DFT results

With RPBE//r2SCAN+rVV10, we obtain for the reaction O-Si(nPr)Cl2* + H2O + H2O → O-Si(nPr)Cl(OH)* + HCl + H2O (co-reactant's ligand exchange; following O-H* + Si(nPr)Cl3 → O-Si(nPr)Cl2* + HCl; the grafted Si is bonded to one O of the surface) on α-cristobalite SiO2(101) with single silanols (one OH per surface Si) at 4.9 per nm² (cell cross-section 1.63 nm² parallel to the surface) (remark: not checked against measurements) a co-adsorption energy of both molecules before reaction (negative if bound) of -0.47 eV, a reaction energy (from the separated reactants to the separated products) of -0.21 eV, a reaction energy (from the separated reactants to the separated products, at the best site found) of -0.22 eV, a reaction energy (from the separated reactants to the adsorbed products, before desorption) of -0.52 eV and a desorption energy of both gaseous products of 0.31 eV. Calculations on a C atom (bonded to 4 C) of intact adsorbed tBuCOOH on a-HfO2 (6.7 OH/nm²) (coverage 0.84 × 10¹⁴ cm⁻²) with r2SCAN ΔSCF on r2SCAN+rVV10 geometries (remark: not checked against measurements; one small patch, and a learned potential made the glass; at best metastable, as a reacted form is lower) yield a core-level C 1s binding-energy shift (relative to C bonded to 4 C in gaseous tBuCOOH) of -0.76 eV, an initial-state part of the C 1s shift (relative to C bonded to 4 C in gaseous tBuCOOH) of 0.28 eV and a final-state (screening) part of the C 1s shift (relative to C bonded to 4 C in gaseous tBuCOOH) of -1.04 eV. Calculations on an O atom (bonded to 1 In and 2 Zn; 2.72 Å from the defect) at an O vacancy holding one H (charge +1; as H on metal; the missing O was bonded to 3 In; nearest metals In at 2.2 Å, In at 2.2 Å, In at 3.0 Å, Zn at 3.2 Å and In at 3.7 Å) in reduced-density amorphous InGaZnO4 (ρ = 4.75 g cm⁻³) with r2SCAN (remark: such values missed their lab check; a learned potential made the glass) yield a quadrupole coupling C_Q of ¹⁷O of 6.20 MHz and a field-gradient asymmetry η of 0.13. With transition-state theory on rev-vdW-DF2//r2SCAN+rVV10, we obtain for the reaction PH2C(CH3)3(g) → PHC(CH3)3* + H* (dissociative adsorption; PHC(CH3)3 goes to the In atom and H to the P atom) at the two atoms of one dimer (bare In and bare P) on mixed-dimer (2×4) reconstruction of clean InP(001) (cell cross-section 2.77 nm² parallel to the surface) (remark: r2SCAN+rVV10 missed its lab check on barriers) a log10 of the rate constant of crossing the barrier in s⁻¹ (from the adsorbed state, 400 °C) of 5.2, a log10 of the rate constant of crossing the barrier in s⁻¹ (from the adsorbed state, 550 °C) of 6.6 and a log10 of the rate constant of crossing the barrier in s⁻¹ (from the adsorbed state, 700 °C) of 7.6. With PBEsol + Boltzmann transport with a constant mean free path, we obtain for LuAuAl in P-62m (geometry optimized at the r²SCAN level) (remark: the same calculation in r2SCAN missed its lab check; so anisotropic that a polycrystal's value can lie far from the mean) an ordinary weak-field Hall coefficient at 295 K (negative if electron-like) (field along a) of 1.71 ×10⁻¹⁰ m³/C, an ordinary weak-field Hall coefficient at 295 K (negative if electron-like) (field along c) of 10.3 ×10⁻¹⁰ m³/C and an ordinary weak-field Hall coefficient at 295 K (negative if electron-like) (averaged over directions) of 4.58 ×10⁻¹⁰ m³/C. With rev-vdW-DF2, we obtain for Cl at the Ir(111)/bilayer graphene coincidence interface (1 solute atom/0.83 nm², supercell matching 13:16 surface cells, rotation θ = 13.9°, ε(graphene) = -0.5%, -0.5%) (remark: the same calculation in r2SCAN missed its lab check; an idealized interface, with no sites tried inside the graphene) a Rice-Wang change in the work of separation per solute atom (negative if embrittling) (solute on the Ir fracture surface) of -1.61 eV. With ωB97M-V//ωB97X-D3(BJ), we obtain for the gas-phase dissociative electron attachment e⁻ + SiPh(OMe) → Si(OMe) + Ph⁻ (remark: not checked against measurements) a thermochemical threshold energy at 0 K of 2.63 eV. With ωB97M-V/SMD//B3LYP-D4 with no outer waters, we obtain for aqueous-phase [Ga(C2O4)2(H2O)2]− (octahedral, singlet, ligand bound by 4 carboxyl O; ligand, in any protonation state: oxalate) a lowest Wiberg bond order from Ga to the ligand's carboxyl O of 0.42, a highest Wiberg bond order from Ga to the ligand's carboxyl O of 0.44, a lowest Wiberg bond order from Ga to water of 0.34 and a highest Wiberg bond order from Ga to water of 0.35. With HSE06 on r2SCAN geometries, we obtain for a Ga atom (bonded to 5 O at 1.81 to 2.07 Å) in indium gallium oxide (amorphous, 1 In per 2 Ga) (undefected host, quenched structure no. 1) (remark: such values missed their lab check; a learned potential made the glass) a quadrupole coupling C_Q of ⁷¹Ga of -12.3 MHz. Calculations on F substituting for P in free-standing puckered monolayer black phosphorus with rev-vdW-DF2 (remark: such values missed their lab check) yield a transition level above valence band (0/-1) of 1.22 eV, a transition level below conduction band (0/-1) of -0.43 eV and a transition level relative to the vacuum level (0/-1) of -3.94 eV. With HSE06 on r2SCAN geometries, we obtain for an In atom (neighbours O at 2.11, 2.12, 2.13, 2.16, 2.33 and 2.39 Å; nearest metal Zn at 3.03 Å; 4.4 Å from the defect) at an O vacancy (charge +1; the missing O was bonded to 2 In, 1 Ga and 1 Zn; nearest metals Ga at 1.8 Å, In at 2.0 Å, Zn at 2.4 Å, In at 2.7 Å and In at 3.6 Å) in amorphous indium gallium zinc oxide with an atomic ratio of In:Ga:Zn = 5:1:6 (remark: not checked against measurements; a learned potential made the glass; this method's Ga and In couplings were 30 to 70% too small in two measured radicals; the isotropic part lacks core polarization; this form is never the stable one in HSE06) an isotropic ¹¹⁵In hyperfine coupling of 108 MHz, a principal ¹¹⁵In hyperfine value (smallest in size) of 103 MHz, a principal ¹¹⁵In hyperfine value (middle in size) of 103 MHz and a principal ¹¹⁵In hyperfine value (largest in size) of 117 MHz. With rev-vdW-DF2//PBE0-D3(BJ), we obtain for the gas-phase reaction SiBrI3 → SiBrI + I2 (remark: not checked against measurements) a reaction enthalpy at 298 K of 244.1 kJ/mol. With ωB97M-V//ωB97X-D3(BJ), we obtain for the gas-phase dissociative ionization e⁻ + Y(OMe)3 → Y(OMe)2 + OCH3⁺ (rearranged) + 2 e⁻ (remark: not checked against measurements) a thermochemical threshold energy at 0 K of 11.92 eV. With one-shot HSE06 on r2SCAN+rVV10 orbitals and geometries, we obtain for a free-standing (101) film of 8 cation layers cut from polar orthorhombic (Pca21) ZrO2 (polar axis c, with 1 × (O replaced by N on the positive face and H⁺ added on the negative face) per 37 Å² cell) (remark: not checked against measurements; sensitive to the arrangement of H; the k-mesh can miss a band edge) an ionisation energy (polarization's positive face) of 6.61 eV, an ionisation energy (polarization's negative face) of 6.17 eV, an electron affinity (polarization's positive face) of 2.04 eV, an electron affinity (polarization's negative face) of 1.59 eV and a computed band gap (counting any surface states) of 4.6 eV. With RPBE//r2SCAN+rVV10, we obtain for the reaction Hf* + 4 F* + Al(CH3)3(g) → Hf vacancy + HfF3(CH3)(g) + AlF(CH3)2(g) at a top Hf atom (originally bonded to 6 F) on amorphous-phase HfF4 (simulation cell with a 1.39 nm² cross-section parallel to the surface) (remark: r2SCAN+rVV10 missed its lab check on which materials etch; one site of one small amorphous model) an overall reaction energy per atom removed of 0.85 eV. With transition-state theory on r2SCAN+rVV10, we obtain for the reaction [C2H3O2]* + HfCp2Me2 → Me* + [C2H3O2]Hf(C5H5)2Me* (HfCp2Me2 = bis(cyclopentadienyl)dimethylhafnium) at a full inhibitor layer of acetic acid (bound by AcOH → C2H3O2* + ½ H2; 7.4 per nm²) on clean W(110) (1.48 nm² supercell, gas pressure 10 Pa) (remark: not checked against measurements; from a constrained structure, not a true saddle; with estimated vibrations) a Arrhenius activation energy of the reaction from the adsorbed state (250 °C) of 6.92 eV, a log10 of the prefactor of the reaction from the adsorbed state in s⁻¹ (250 °C) of 10.0, a log10 of the rate constant of the reaction from the adsorbed state in s⁻¹ (250 °C) of -56.6 and a log10 of the reaction probability per collision (250 °C) of -70.7. Calculations on interstitial H in Ni3Si in Pm-3m (lowest-energy site, H coordinated by 6 Ni, relative to gas-phase H2) with PBEsol on rescaled r2SCAN geometries (remark: not checked against measurements) yield a solution energy (without zero-point energy) of -0.32 eV and a solution energy (with zero-point energy from r2SCAN) of -0.26 eV. Calculations on La3Ni3Zn in Cmcm (structure optimized with r2SCAN, axes chosen so that c > b > a) with r2SCAN + spin-orbit coupling + Boltzmann transport with a constant relaxation time (remark: the same calculation in r2SCAN missed its lab check on Hall coefficients for a constant mean free path; a component's sign depends on the scattering that is assumed) yield an ordinary weak-field Hall coefficient at 295 K (negative if electron-like) (field along a) of -5.12 ×10⁻¹⁰ m³/C, an ordinary weak-field Hall coefficient at 295 K (negative if electron-like) (field along b) of -0.705 ×10⁻¹⁰ m³/C, an ordinary weak-field Hall coefficient at 295 K (negative if electron-like) (field along c) of -2.68 ×10⁻¹⁰ m³/C and an ordinary weak-field Hall coefficient at 295 K (negative if electron-like) (averaged over directions) of -2.83 ×10⁻¹⁰ m³/C. Calculations on the C-Au pair (C_Si–Au_Si) in Si (total magnetic moment 1 μB for q = 0 and 2 μB for q = -1) with HISS + one-dimensional multiphonon theory with HSE06 coupling (remark: the spin is unsure; from an extrapolated curve; other routes probably dominate; such values missed their lab check badly, and real capture can be far faster) yield a direct multiphonon capture cross-section at 300 K (hole capture at charge -1) of 6.3e-22 cm². With r2SCAN + Landauer transport, we obtain for the [1-10]-axis Σ11 (113) symmetric tilt CSL boundary with carbon solute atoms in body-centred cubic molybdenum (interstitially segregated, 3.04 solute atoms per square nanometre) (remark: this method missed its lab check on pure metals' clean boundaries; may not be converged) a specific resistance added to the clean boundary's of 0.066 fΩ m², a specific resistance of 0.924 fΩ m², a mean electron reflection probability of 53.0 % and a Landauer conductance per area of 0.5733 ×10¹⁵ S/m². With ωB97M-V//PBE0-D3(BJ), we obtain for the gas-phase reaction Cu(acac)(NCMe) → Cu(acac) + MeCN (NCMe: acetonitrile, acac: acetylacetonato) (remark: this method missed its lab check) a bond dissociation enthalpy at 298 K of 103.2 kJ/mol, a Gibbs energy of reaction at 298 K and 1 bar of 68 kJ/mol, a Gibbs energy of reaction at 500 K and 1 bar of 41 kJ/mol and a Gibbs energy of reaction at 700 K and 1 bar of 15 kJ/mol. With PBE0-D3(BJ)/SMD//B3LYP-D4 with no outer waters, we obtain for the aqueous conversion of [Zr(CH4N2O)(OH)4(H2O)] (distorted octahedral, singlet, ligand bound by 1 carbonyl O) to [Zr(CH4N2O)(OH)4] (trigonal bipyramidal, singlet, ligand bound by 1 carbonyl O) (balanced by liquid water; ligand, in any protonation state: urea) (remark: not checked against measurements) a standard Gibbs energy change at 25 °C of 4.0 kJ/mol. With optB88-vdW//rev-vdW-DF2, we obtain for CHC* on Rh(211) (1.07 nm² of surface per periodic cell) a mean formation energy per adsorbate (0.9 per nm², against CH4(g) and H2(g)) of 1.61 eV, a mean formation energy per adsorbate (2.8 per nm², against CH4(g) and H2(g)) of 1.65 eV, a mean formation energy per adsorbate (3.7 per nm², against CH4(g) and H2(g)) of 1.84 eV, a mean formation energy per adsorbate (4.7 per nm², against CH4(g) and H2(g)) of 2.02 eV, a mean formation energy per adsorbate (5.6 per nm², against CH4(g) and H2(g)) of 2.15 eV and a mean formation energy per adsorbate (6.6 per nm², against CH4(g) and H2(g)) of 2.31 eV. Calculations on Cu(111) with one Cu atom 2.1 Å below the surface replaced by Br with BEEF-vdW on rescaled rev-vdW-DF2 geometries (remark: the same calculation in rev-vdW-DF2 missed its lab check on pure metals) yield a substitution energy (Br taken from gaseous HBr minus ½ H2, Cu returned to solid Cu) of 2.11 eV and a segregation energy (from the like site 4.1 Å deep, negative if this site is favored) of -0.17 eV. With LAK, we obtain for the N-on-O substitution in a metal-insulator-metal stack (monoclinic HfO2(010), Mo(110) electrodes, 5.6 added O/nm²) (9.9 angstrom from the electrode's outer atomic plane at interface no. 1, inside monoclinic HfO2, bonding partners 3 Hf, 9.4×10¹³ per square centimetre) (remark: one site in one model) a charge state at the electrode's Fermi level of -1 e, a number of Bader electrons that the electrode gains from the defect of -0.39 and a Bader charge of the N atom of -1.72 e. With transition-state theory on r2SCAN+rVV10, we obtain for the reaction MoO2Cl2 → MoO2Cl* + Cl* at a full inhibitor layer of (dimethylamino)trimethylsilane (bound by SiMe3(NMe2) → SiC5H14N* + ½ H2; 1.8 per nm²) on clean Pt(111) (1.67 nm² supercell, gas pressure 10 Pa) (remark: not checked against measurements; with estimated vibrations) a log10 of the reverse rate constant in s⁻¹ (400 °C) of 11.7 and a log10 of the forward rate per site in s⁻¹, ignoring the reverse reaction (400 °C) of 4.2. With r2SCAN with half a core hole, we obtain for an O atom (of a hydroxyl; neighbours In at 2.18 Å (which has 6 O), In at 2.20 Å (5 O), Zn at 2.33 Å (5 O); H at 0.983 Å; 0.98 Å from the defect) at interstitial H (charge +1; as a hydroxyl; nearest metals In at 2.5 Å, In at 2.7 Å, Zn at 2.8 Å, In at 2.9 Å and In at 3.0 Å) in amorphous indium gallium zinc oxide with an atomic ratio of In:Ga:Zn = 5:1:3 (broadening of 1 eV, energy axis shifted so the ZnO peak matches experiment) (remark: not checked against measurements; a learned potential made the glass) a peak cross-section of the O K-edge absorption (1st of 2 peaks) of 0.77 Mb and a peak cross-section of the O K-edge absorption (2nd of 2 peaks) of 1.15 Mb. Calculations on Zn/Si co-doped zinc-blende AlN (12.5% Zn and 12.5% Si, as fractions of cation sites) (no applied stress, one SQS realization with cell contents Al36Zn6Si6N48) with r2SCAN (remark: not checked against measurements) yield an energy relative to the wurtzite phase of -12.1 meV per formula unit. Calculations on an extra Co atom in amorphous HfSiO4 (mean over cells' lowest sites) with HSE06 on r2SCAN geometries (remark: not checked against measurements; a learned potential made the glass) yield a transition level above valence band (+3/+2) of 0.59 eV and a transition level above valence band (+2/+1) of 3.64 eV. Calculations on an isolated pair of neutral Sr and Y atoms (lowest electronic state found, relative to the separate atoms) with scalar-relativistic MP2 (remark: not checked against measurements) yield an interaction energy (0.3 Å apart) of 9326.1 eV, an interaction energy (0.35 Å apart) of 6218.2 eV, an interaction energy (0.6 Å apart) of 1244.4 eV, an interaction energy (0.7 Å apart) of 741.1 eV, an interaction energy (0.8 Å apart) of 472.2 eV and an interaction energy (0.9 Å apart) of 311.1 eV. With r2SCAN+rVV10 on rescaled r2SCAN geometries, we obtain for the V_Ir–C complex in IrSi in Pnma (carbon with 3 Si and 1 Ir in its coordination shell) (remark: not checked against measurements) a binding energy of interstitial C to the vacancy (positive if they attract, without zero-point energy) of 0.56 eV and a binding energy of interstitial C to the vacancy (positive if they attract, with zero-point energy from r2SCAN) of 0.55 eV. Calculations on the gas-phase abstraction SiH3N(CH3)2 + H → SiH2N(CH3)2 + H2 with PBE0-D3(BJ)//ωB97X-D3(BJ) (remark: the same calculation in ωB97M-V missed its lab check on activation energies) yield an activation enthalpy at 298 K (from separated reactants, doublet path) of -4.7 kJ/mol.